First-principles data

r²SCAN+D3(BJ) gives Ga on the Sn site (Ga_Sn) in orthorhombic AuIn3SnSb (space group Pmm2) (1 out of 4) a density of states within about 0.4 eV of the Fermi level of 0.423 states/eV per atom. r²SCAN+rVV10 gives Cr on the Pt site (Cr_Pt) in A15 V3Pt (1 out of 8) a density of states within about 0.4 eV of the Fermi level of 1.008 states/eV per atom. r²SCAN+rVV10 predicts that Hf on the Ti site (Hf_Ti) in monoclinic TiNi2Te3 (space group P2_1/m) (1 out of 4) has a density of states within about 0.4 eV of the Fermi level of 0.761 states/eV per atom. HSE06 hybrid DFT gives Se on the S site (Se_S) (site 4 of 8) in trigonal Ta2NbWS8 (space group P3m1) (1 out of 32) (remark: doubtful: the cells may differ in a second way, such as a distortion that only some of them made, so their differences needn't come from the stated change) a density of states within about 0.4 eV of the Fermi level of 0.376 states/eV per atom. DFT-LDA predicts that a neutral Zr vacancy (site 1 of 3) in Zr5Ag (space group P4/mmm) (24-atom cell) has a density of states within about 0.4 eV of the Fermi level of 1.122 states/eV per atom. r2SCAN meta-GGA gives orthorhombic Mn3Fe6SiGe2 (space group Immm) a density of states within about 0.4 eV of the Fermi level of 0.990 states/eV per atom, a spin polarisation near the Fermi level of -9.77 % and a largest spin moment on one atom of 2.322 μB. HSE12s predicts that Mn on the Cu site (Mn_Cu) (site 1 of 4) in trigonal Pt4PdCu7 (space group P-3m1) (dopant: Mn, 14.3%) has a density of states within about 0.4 eV of the Fermi level of 0.290 states/eV per atom, a spin polarisation near the Fermi level of -1.13 %, a net spin moment of the cell of 4.327 μB and a largest spin moment on one atom of 4.395 μB. r²SCAN-L gives Sc on the Ti site (Sc_Ti) in cubic Ti2Ir6B (space group Fm-3m) (1 out of 8) a density of states within about 0.4 eV of the Fermi level of 0.387 states/eV per atom. r²SCAN+SOC gives a neutral As-on-Pb antisite (3-fold site) in Pb2AsI (space group R3m) (28-atom cell) a density of states within about 0.4 eV of the Fermi level of 0.223 states/eV per atom. DFT (PBEsol) predicts that tetragonal TiVMo6 (space group P4/mmm) has a density of states within about 0.4 eV of the Fermi level of 0.639 states/eV per atom. r2SCAN meta-GGA gives a neutral Bi monovacancy (V_Bi) in tetragonal BaZn2Bi2 (space group I4/mmm) (25-atom host supercell) a density of states within about 0.4 eV of the Fermi level of 0.261 states/eV per atom. r2SCAN meta-GGA gives a neutral C monovacancy (V_C) (3-fold site) in hexagonal GdAl3C3 (space group P6_3/mmc) (42-atom host supercell) a density of states within about 0.4 eV of the Fermi level of 0.105 states/eV per atom, a spin polarisation near the Fermi level of 19.89 %, a net spin moment of the cell of 43.52 μB and a largest spin moment on one atom of 7.066 μB. rev-vdW-DF2 predicts that Si on the Ge site (Si_Ge) in cubic Fe3Ge (space group Pm-3m) (dopant: Si, 25%) has a density of states within about 0.4 eV of the Fermi level of 0.945 states/eV per atom, a spin polarisation near the Fermi level of -53.10 %, a net spin moment of the cell of 24.76 μB and a largest spin moment on one atom of 2.089 μB. DFT (PBEsol) predicts that a neutral Al-on-Ti antisite (Al_Ti) in orthorhombic TiMoAuAl (space group Pmmm) (32-atom host supercell) has a density of states within about 0.4 eV of the Fermi level of 0.624 states/eV per atom. HSE06 hybrid DFT gives hexagonal Rh2Zn4GeSi (space group P-6m2) a density of states within about 0.4 eV of the Fermi level of 0.160 states/eV per atom. mBEEF predicts that monoclinic Ba2Ti6O13 (space group C2/m) has a density of states within about 0.4 eV of the Fermi level of 0.320 states/eV per atom. HSE06 hybrid DFT predicts that tetragonal V3Sn (space group P4/mmm) has a density of states within about 0.4 eV of the Fermi level of 0.665 states/eV per atom. DFT (PBEsol) predicts that a neutral W monovacancy (V_W) (site 1 of 2) in hexagonal TaW4N5 (space group P-6m2) (40-atom host supercell) has a density of states within about 0.4 eV of the Fermi level of 0.360 states/eV per atom. r2SCAN meta-GGA predicts that Ge on the As site (Ge_As) (5-fold site) in tetragonal Sr2Pd4PAs3 (space group P-4m2) (1 out of 12) has a density of states within about 0.4 eV of the Fermi level of 0.468 states/eV per atom. r²SCAN+rVV10 predicts that WTiMo2Te8 (space group P-6m2) has a density of states within about 0.4 eV of the Fermi level of 0.239 states/eV per atom. WC predicts that Sc2Rh3Sn2 (space group R3m) has a density of states within about 0.4 eV of the Fermi level of 0.441 states/eV per atom. r2SCAN meta-GGA gives Zn on the Cu site (Zn_Cu) in orthorhombic Cu2GeS3 (copper germanium sulphide) (space group Imm2) (1 out of 10) a density of states within about 0.4 eV of the Fermi level of 0.121 states/eV per atom. SCAN+rVV10 predicts that Mg on the La site (Mg_La) in rhombohedral perovskite LaCuO3 (dopant: Mg, 12.5%) (remark: doubtful) has a density of states within about 0.4 eV of the Fermi level of 0.240 states/eV per atom. r2SCAN meta-GGA predicts that vanadium on the Sn site (site 3 of 3) in monoclinic Bi2Sn3As6 (space group Cm) (1 out of 9) (remark: doubtful: this method may have relaxed the cell to another structure than the given one) has a density of states within about 0.4 eV of the Fermi level of 0.247 states/eV per atom and a spin polarisation near the Fermi level of 17.96 %. HSEsol gives Mo on the W site (Mo_W) (site 2 of 3) in orthorhombic TaW3N4 (space group Pmm2) (1 out of 12) (remark: doubtful: the cell isn't fully relaxed) a density of states within about 0.4 eV of the Fermi level of 0.350 states/eV per atom. OFR2 predicts that a neutral Zn-on-Sc antisite (Zn_Sc) (13-fold site) in tetragonal YSc2Zn (space group P4mm) (32-atom host supercell) has a density of states within about 0.4 eV of the Fermi level of 1.326 states/eV per atom. r2SCAN meta-GGA gives Si on the Ge site (Si_Ge) (9-fold site) in tetragonal Y2Sc4Ge3O2 (space group I4/mmm) (dopant: Si, 8.33%) a density of states within about 0.4 eV of the Fermi level of 0.491 states/eV per atom. r²SCAN+SOC gives monoclinic Ca2AuGe2 (space group C2/m) a density of states within about 0.4 eV of the Fermi level of 0.279 states/eV per atom. r2SCAN meta-GGA gives Ga on the Hf site (Ga_Hf) in hexagonal Hf2S (dihafnium sulfide) (space group P6_3/mmc) (1 out of 16) a density of states within about 0.4 eV of the Fermi level of 0.366 states/eV per atom. HISS+SOC gives Ni on the Al site (Ni_Al) (site 2 of 3) in tetragonal SrGa2Al6 (space group P4/mmm) (1 out of 24) (remark: doubtful) a density of states within about 0.4 eV of the Fermi level of 0.313 states/eV per atom. DFT (PBEsol) gives a neutral Zr monovacancy (V_Zr) in orthorhombic Sc3ZrN4 (space group Cmmm) (32-atom host supercell) a density of states within about 0.4 eV of the Fermi level of 0.043 states/eV per atom. DFT-LDA predicts that cubic Sc6Al2O (space group Fm-3m) has a density of states within about 0.4 eV of the Fermi level of 0.962 states/eV per atom.